Simulation summary

cubic UAgCu₄ (space group F4̄3m, #216), substitutional Ta impurity at the U site, site fraction 1/4 by r2SCAN meta-GGA (remark: not the ground state; doubtful: the cells may be in different spin or electronic states, so their differences needn't come from the stated change) => density of states within about 0.4 eV of the Fermi energy 0.680 states/eV per atom, spin polarisation of the electronic states near the Fermi level 37.87 %, total spin moment ms of the cell 6.78 μB, highest spin moment of any atom 2.080 μB
Ti2WCu (space group P4/mmm), neutral W-on-Ti antisite, 32-atom cell by HSE06 hybrid DFT => density of states within about 0.4 eV of the Fermi energy 0.753 states/eV per atom